Simulation summary

HSE run on Li2Pd3Zn (P4/mmm) finished: N(E) within ~0.2 eV of EF = 0.171 states/eV per atom, Voigt–Reuss–Hill shear modulus = 47.29 GPa, Hill Young's modulus EH = 120.9 GPa, c11 = 138.4 GPa, c12 = 70.58 GPa, c13 = 65.57 GPa
revTPSS run on hcp Fe (P63/mmc) finished: N(E) within ~0.2 eV of EF = 1.190 states/eV per atom, mean carrier speed at the Fermi energy = 3.761 10⁵ m/s